Computed values

Crystal	Space group	Case	Method	Shear stress τ [GPa]
tetragonal Cs2InBiCl6	P4/mmm	+3% shear strain between [110] and [001]	LDA	0.063